{"formula": "tetragonal Cu2GaAlS4", "sg": "#82", "case": "+3% strain along [110], no Poisson relaxation", "xc": "HSE06", "mean electron effective mass [m_e]": 0.22}